Computed values

r2SCAN predicts that an orthorhombic La3Cu2In3(021) slab (Cmcm) (remark: perhaps lowered by a distortion) has an E_surf of 0.92 J/m².
strained cells' levels (r2SCAN, without spin-orbit coupling) predicts that tetragonal ordered Mg0.2Zn0.8Se (I-4) (temperature: 900, bands: hse06, carriers: electrons, doping: 19) has a deformation potential Ξ of the conduction band of 5.8 eV.
PBEsol predicts that orthorhombic ordered Zr0.25Ti0.75N (Cmmm) has a heat of formation of -1.88 eV atom⁻¹.
r2SCAN+rVV10 gives the (101) surface of Zn3In2Te6 (C2) a VBM depth below vacuum of 4.92 eV.
r2SCAN+D4 gives rhombohedral Bi3AsTe6 (R3m) (remark: without LO-TO splitting) a top zone-centre optical mode of 175 cm⁻¹.
r2SCAN predicts that orthorhombic Na5YO4 (Pbca) (temperature: 300) has a LTC in the direction of easiest heat flow at room temperature from the phonon Boltzmann equation at the r2SCAN level of 2.52 W m-1 K-1, a mean κ_lat at room temperature with no phonon–isotope scattering (r2SCAN phonon BTE) of 2.43 W m-1 K-1, a proportion of the scattering of heat-conducting phonons due to four-phonon processes at room temperature with the r²SCAN meta-GGA of 5.37 %, a Λ50 at room temperature (phonon BTE, r2SCAN) of 31.7 nm, a lattice thermal conductivity κa at room temperature from r2SCAN BTE calculations of 2.29 W m-1 K-1 and a b-axis κl at room temperature obtained by solving the BTE with the r²SCAN functional of 2.52 W m-1 K-1.
HSE06 predicts that monoclinic In2Si2O7 (C2/m) has a κL along a at room temperature (HSE06, BTE) of 8.53 W m-1 K-1, a phononic thermal conductivity κph parallel to the crystallographic b axis at room temperature from the BTE at the HSE06 level of 7.97 W m-1 K-1, a lattice thermal cond. κ_latt ∥ c (T = 300 K, HSE06, Boltzmann eq.) of 10.43 W m-1 K-1, a mean free path above which phonons carry half of the heat at room temperature (Boltzmann transport, HSE06) of 50.3 nm, an isotropic average of κl at room temperature in the absence of isotopic disorder (HSE06 Boltzmann transport calculation) of 9.07 W m-1 K-1 and a proportion of heat-carrying phonon scattering due to 4-phonon interactions at room temperature (Peierls-Boltzmann equation, HSE06 hybrid functional) of 10.6 %.
r2SCAN+rVV10 predicts that an orthorhombic Pb3O2Se(110) slab (Cmcm) has an E_surf of 0.23 J/m².